Calculated properties

* Hf(HN(CH3)2)(N(CH3)2)(NH2)Cp adsorbed on Hf/N-terminated HfN(100): rev-vdW-DF2 (remark: some starts fell apart, so it may be short-lived) d$_{min}$(Hf–N), adsorbate Hf to surface N 2.12 Å, shortest Hf(adsorbate)–Hf(surface) bond length 3.06 Å, d$_{min}$(N–Hf), adsorbate N to surface Hf 2.29 Å, d$_{min}$(C–Hf), adsorbate C to surface Hf 2.38 Å, length of the longest Hf-N bond within the adsorbed species 2.56 Å, length of the longest C-N bond within the adsorbed species 1.48 Å